| Formula | Symmetry | Functional | Remark | Result |
|---|---|---|---|---|
| Ca7Ge6 | Pnma | DFT-r2SCAN | the magnetic order is undecided | largest atomic moment 0.06 μB; magnetisation 0.02 T; size of the spin polarisation at Fermi level 33 % |
| Mn3FeP4 | Pm | DFT-r2SCAN | - | largest atomic moment 2.35 μB; magnetisation 0.00 T; size of the spin polarisation at Fermi level 0.00 %; lead of parallel spins over the best other order -53 meV per magnetic atom |
| triclinic V₈BaO₁₆ | #2 | r2SCAN+U | the magnetic order is undecided | largest atomic moment 1.40 μB; magnetisation 0.40 T; lead of parallel spins over the best other order 1 meV per magnetic atom |
| tetragonal Sc₅Te | #123 | DFT-r2SCAN | the magnetic order is undecided | largest atomic moment 0.22 μB; magnetisation 0.03 T; size of the spin polarisation at Fermi level 4 %; lead of parallel spins over the best other order 0.0 meV per magnetic atom |